Computed values

compound; symmetry; system; theory; remark; result
spinel ZnIn2O4; Fd-3m; (110) surface, ending in half a plane of InO2 over ZnInO2, from the bulk band edges; r²SCAN; -; ionization potential (IP) 7.0 eV
Ba7Zr(BO3)6; R-3; (11-20) surface, ending in half a plane of Ba2O2 over Ba; r²SCAN; -; surface energy 0.7 J/m²
Cs₂LiVO₄; Cmc2₁; (041) facet, outermost layer Cs, subsurface CsO, O and V, from the bulk band edges; HSE06; -; ionization potential (IP) 5.0 eV
K₂Ag₄S₃; C2/m; substitutional Sr impurity at the Ag site, Wyckoff position 4i (0.48, 0, 0.87); DD-RSH-CAM; -; "charge-state transition level (+1/0) referenced to the VBM 1.26 eV; donor ionization energy (+1/0) 0.02 eV"
Ta2V0.75Cr0.25O6; P42/mnm; random alloy; r2SCAN+U; -; "heat of mixing -1.0 meV atom⁻¹; ΔH_mix/[x(1 − x)] -0.049 eV per shared site; density 8.09 g cm⁻³; excess volume relative to Vegard's law -0.1 %"
AgGaSiS₄; I4̄; H interstitial, optimal growth conditions for forming the defect; r2SCAN with HSE06 band edges; -; "formation energy at the VBM for charge state +1 -0.10 eV; formation energy at the VBM for charge state -1 4.30 eV"
hexagonal La₂O₃; -; Zr–Si defect pair (Zr_La–Si_La); r²SCAN; the host may rearrange around Si_La–Zr_La(0); pair binding energy ((Si_La-Zr_La)⁰ from Si_La⁻¹ + Zr_La⁺¹, positive if bound) 0.77 eV
chalcopyrite MgSiAs₂; I4̄2d; Mg vacancy; r2SCAN with HSE06 band edges; -; "number of unpaired electrons in the -1 charge state 1; number of unpaired electrons in the -2 charge state 0.00"
ZnNiPdF₆; P3̄1c; (101̄2) facet, outermost layer 2 F, subsurface 2 F and ZnNi; r2SCAN+U; -; site-projected magnetic moment of the outermost Ni atoms 1.69 μ_B
W₀.₅Rh₀.₅O₂; P4₂/mnm; configurationally random alloy; r2SCAN+U; -; ΔEf -1.6 eV per atom
La3FeSiS7; P63; (10-10) surface, ending in half a plane of Fe over S; r²SCAN; -; surface energy 0.7 J/m²
MgTa₂Ir₃Sb₃; Cc; substitutional Se impurity at the Sb site, 4a position (0.27, 0.42, 0.75), optimal growth conditions for forming this defect; r2SCAN with HSE06 band edges; -; "formation energy at the VBM for charge state +1 1.72 eV; formation energy at the VBM for charge state 0 2.94 eV"